{"compound": "2×1-reconstructed (100) face of silicon with one chlorine atom chemisorbed on every dimer atom", "system": "band of the Si-Cl stretch of Cl bonded to Si (mixed with the motion of the slab's own bonds; the lower in wavenumber of 2 such; 7 modes per cell), lateral cell size 1.2 nm²", "method": "DFT (PBEsol)", "remark": "not checked against measurements", "IR intensity per cell with the field normal to the surface [km/mol]": 0.0}